Computed values

formula & case & functional & remark & minimum Si-Cu distance [angstrom] & Bader charge of the Si solute [e] & expansion normal to the boundary relative to the clean boundary [angstrom] \\
\hline
fcc Cu Σ7 (111) twist boundary with Si & taking the place of copper atoms, 2.58 solute atoms per square nanometre & DFT (r2SCAN) & the solute changed the boundary's structure & 2.46 & 0.07 & -0.01 \\